Calculated properties

Task: estimate the HISS result for Ta substituting for Ti (site 2 of 2) in Ti4InC2P (space group P-6m2) (1 in 16).
Answer: DOS near EF (about ±0.4 eV) 0.300 states/eV per atom

Q: What does r2SCAN+SOC give for In3Mg4 (space group P63/m, No. 176)?
A: The DOS near EF (about ±0.4 eV) is 0.377 states/eV per atom.

Q: What does DFT-HSE06 give for Nb4NiAs (space group P4/mcc)?
A: The DOS near EF (about ±0.4 eV) is 0.579 states/eV per atom.

Q: What does DFT-r2SCAN give for Ag4GaSn3Sr2 (space group C222, No. 21)?
A: The DOS near EF (about ±0.4 eV) is 0.448 states/eV per atom.

Q: What does DFT-PBEsol give for Zn2Cu2Sn3SiP8 (space group C2)?
A: The DOS near EF (about ±0.4 eV) is 0.353 states/eV per atom and the alloy formation enthalpy from the C2 parent compounds Zn4Sn3SiP8 and Cu4Sn3SiP8 is 12.37 meV per atom.

Task: estimate the vdW-DF-C09 result for a neutral Co-on-Al antisite (next to 8 Ru) in Al8CoRu7 (space group Cmmm, No. 65) (32-atom cell).
Answer: DOS near EF (about ±0.4 eV) 0.807 states/eV per atom, spin polarisation near the Fermi level -7.30 %, net spin magnetic moment per cell 1.403 μB and maximum local spin moment 1.105 μB

Q: What does DFT-r2SCAN give for Al3Cu4 (space group R3, No. 146)?
A: The DOS near EF (about ±0.4 eV) is 0.257 states/eV per atom.

Task: estimate the DFT-PBEsol result for a neutral Ni-on-Sb antisite in Zr3Ti3NiSb2 (space group P31m) (27-atom cell).
Answer: DOS near EF (about ±0.4 eV) 1.125 states/eV per atom

Task: estimate the r2SCAN+rVV10 result for Ti4InGeN2 (space group P-6m2).
Answer: DOS near EF (about ±0.4 eV) 0.518 states/eV per atom

Q: What does DFT-r2SCAN give for CoGe2Zr2 (space group C2/m, No. 12)?
A: The DOS near EF (about ±0.4 eV) is 0.641 states/eV per atom.

Task: estimate the MVS result for Hf6PtSn (space group Pm-3, No. 200).
Answer: DOS near EF (about ±0.4 eV) 0.835 states/eV per atom

Q: What does BEEF-vdW give for substitutional Sn on the Al site in AlCuGa4 (space group I4/mcm, No. 140) (1 in 4)?
A: The DOS near EF (about ±0.4 eV) is 0.347 states/eV per atom.

Q: What does DFT-PBEsol give for substitutional Al on the In site in In4PdZn (space group P4/mmm, No. 123) (1 in 16)?
A: The DOS near EF (about ±0.4 eV) is 0.326 states/eV per atom.

Q: What does DFT-r2SCAN give for a neutral Ta-on-Nb antisite (site 2 of 7) in TaNb15 (space group Cmmm) (32-atom cell)?
A: The DOS near EF (about ±0.4 eV) is 1.381 states/eV per atom.

Q: What does DFT-r2SCAN give for Mg4La6BC (space group C2/m) (remark: doubtful: the average over energy may be far from the value at the Fermi level itself, and can even change the other way)?
A: The DOS near EF (about ±0.4 eV) is 0.939 states/eV per atom.

Task: estimate the DFT-PBEsol result for LiO3Ru (space group C2/m, No. 12).
Answer: DOS near EF (about ±0.4 eV) 0.454 states/eV per atom

Q: What does HISS give for Sn2Ta2Te12TiZr (space group P1, No. 1)?
A: The DOS near EF (about ±0.4 eV) is 0.295 states/eV per atom.

Q: What does DFT-HSE06 give for substitutional Mn on the Cr site in CrIrTi2 (space group P4/mmm, No. 123) (25% Mn)?
A: The DOS near EF (about ±0.4 eV) is 0.322 states/eV per atom and the spin polarisation near the Fermi level is -71.86 %.

Q: What does DFT-r2SCAN give for Ge4NbNi4W3 (space group Pm, No. 6)?
A: The DOS near EF (about ±0.4 eV) is 0.433 states/eV per atom and the alloy formation enthalpy from the Pnma parent compounds NbNiGe and WNiGe is -9.029 meV per atom.

Task: estimate the DFT-HSE06 result for Pt3Sc2Sn (space group P-3m1, No. 164).
Answer: DOS near EF (about ±0.4 eV) 0.388 states/eV per atom

Q: What does DFT-PBEsol give for Al substituting for Ni (next to 9 Ni and 3 Pd) in PdNi5 (space group P-62m) (1 in 30)?
A: The DOS near EF (about ±0.4 eV) is 1.537 states/eV per atom, the spin polarisation near the Fermi level is -66.84 %, the net spin magnetic moment per cell is 19.97 μB and the maximum local spin moment is 0.723 μB.

Task: estimate the r2SCAN+SOC result for a neutral Rh-on-P antisite (9-fold site) in PRhTa (space group P31m, No. 157) (27-atom cell) (remark: doubtful: the average over energy may be far from the value at the Fermi level itself, and can even change the other way).
Answer: DOS near EF (about ±0.4 eV) 0.448 states/eV per atom

Task: estimate the r2SCAN+D3(BJ) result for Hf4Zr3N8 (space group C2/m).
Answer: DOS near EF (about ±0.4 eV) 0.196 states/eV per atom

Q: What does DFT-HSE06 give for substitutional Cl on the B site in B2La3Rh9Sb (space group P-3m1, No. 164) (1 in 4)?
A: The DOS near EF (about ±0.4 eV) is 0.398 states/eV per atom.